First-principles data

Compound; Symmetry; Functional; Remark; Result
monoclinic ZnCuP₄O₁₂; No. 15; PBEsol+DMFT at 600 K, paramagnetic; -; "largest single-axis instantaneous local moment from dynamical mean-field theory 0.98 μ_B; long-time local moment from DMFT 0.94 μ_B"
tetragonal Mn₄N₃; No. 139; r2SCAN+DMFT at 600 K, paramagnetic; -; "largest single-axis instantaneous local moment from dynamical mean-field theory 3.61 μ_B; largest long-time local moment (z component, paramagnetic DMFT) 3.36 μ_B; E_g (DMFT, paramagnetic) 0.0 eV"
orthorhombic NiErO₃; -; r2SCAN+DMFT at 600 K, paramagnetic; 4f moments left out; "largest single-axis instantaneous local moment from dynamical mean-field theory 1.74 μ_B; largest long-time local moment (z component, paramagnetic DMFT) 1.59 μ_B"
ScVO3; Pnma; PBEsol+DMFT at 600 K, paramagnetic; -; "largest single-axis instantaneous local moment from dynamical mean-field theory 2.14 μ_B; largest long-time local moment (z component, paramagnetic DMFT) 1.92 μ_B"
tetragonal MoGaO₄; No. 109; r2SCAN+DMFT at 600 K, paramagnetic; -; "largest single-axis instantaneous local moment from dynamical mean-field theory 1.64 μ_B; largest long-time local moment (z component, paramagnetic DMFT) 0.88 μ_B"
Mg4VO5; I4/m; r2SCAN+DMFT at 600 K, paramagnetic; -; "largest single-axis instantaneous local moment from dynamical mean-field theory 2.99 μ_B; largest long-time local moment (z component, paramagnetic DMFT) 2.92 μ_B; paramagnetic bandgap E_g calculated with DMFT 3.91 eV"
Ruddlesden–Popper V₂Sr₃O₇; No. 139; r2SCAN+DMFT at 600 K, paramagnetic; -; "largest single-axis instantaneous local moment from dynamical mean-field theory 1.55 μ_B; paramagnetic bandgap E_g calculated with DMFT 0.0 eV"
monoclinic Ge₂V₂O₇; No. 15; r2SCAN+DMFT at 600 K, paramagnetic; -; "largest single-axis instantaneous local moment from dynamical mean-field theory 2.15 μ_B; largest long-time local moment (z component, paramagnetic DMFT) 1.96 μ_B; paramagnetic bandgap E_g calculated with DMFT 2.12 eV"